Calculated properties

Formula; System; Theory; Remark; Result
V_As near the Al2O3/As-terminated In0.5Ga0.5As(001) interface; 6.8 Å into the In0.5Ga0.5As from interface 1, the upper As-terminated (001) face of In0.5Ga0.5As against Al2O3, at a site bonded to 2 Ga + 2 In, Fermi level at the VBM of In0.5Ga0.5As, against grey As; r²SCAN; "one site in one model; includes a wider rearrangement of the stack; not checked against measurements"; E_f (q = -2) 4.04 eV
clean W(110) surface; "Ti atom (in Br2Ti; bonded to 2 Br, and to 4 W of the surface) of reacted TiBr4 (split into Br2Ti (on W) and 2 × Br (on W)), coverage = 0.88/nm2"; r2SCAN ΔSCF on r2SCAN+rVV10 geometries; "not checked against measurements; other products may be lower; less sure for a transition metal in a compound"; "E_B(Ti 2p3/2) + Φ(adsorbate-free surface) − E_B(Ti 2p3/2 of Ti bonded to 4 Br in gas-phase TiBr4) -5.06 eV; initial-state Ti 2p3/2 binding energy shift (vs. Ti bound to 4 Br in gaseous TiBr4, work function of the adsorbate-free surface added) -1.88 eV; final-state (FS) term of the Ti 2p3/2 CLS (ref. Ti bound to 4 Br in TiBr4 gas, adsorbate-free surface WF added) -3.18 eV"
bare α-Al2O3(1-102); ordered monolayer of the amine C8H19N (R-NH2 → RNH2*, R = octyl), 4.11 molecules per nm², 1 per cell; rev-vdW-DF2; -; "number of gauche torsions along the tails, N_g 0 per cell; ⟨N_bonds⟩ (molecule–surface) 1 per molecule; adsorbate–substrate bond distance r(N–Al) 2.02 Å"
two-step (AB) thermal ALD of Ni on single-crystal Ni(111), A = Ni(CO)4, B = CH3CH(CH3)OH; doses: 10 Pa for 2 s then 100 Pa for 10 s, with 5 s purges; a mean-field microkinetic model on r2SCAN+rVV10//rev-vdW-DF2 (worse than guessing on published processes); "this model missed its lab check; the model has no sink for the precursor's carbon, so any that stays limits growth; unlimited, CVD-like growth from an endless supply of gas, with solid C favoured"; "net Ni GPC at 100 °C 1.1 atoms/nm²; net Ni GPC at 200 °C 850 atoms/nm²; net Ni GPC at 300 °C 33000 atoms/nm²; net Ni GPC at 400 °C 150000 atoms/nm²"